{"compound": "Pb2SeBr2", "space_group": "R-3m, #166", "system": "-2.4% uniaxial strain along [1-100]", "method": "rev-vdW-DF2", "atomic volume [Å³/atom]": 32.6}
{"compound": "Ta2GaC MAX phase", "method": "BLYP", "atomic volume [Å³/atom]": 15.0}
{"compound": "YNi4B", "space_group": "P6/mmm, #191", "system": "+1% biaxial strain in the (0001) plane", "method": "r2SCAN", "atomic volume [Å³/atom]": 12.3}
{"compound": "ordered K2PtTe1.5Se0.5", "space_group": "Cm, #8", "system": "+0.8% biaxial strain in the (100) plane", "method": "r2SCAN", "atomic volume [Å³/atom]": 31.7}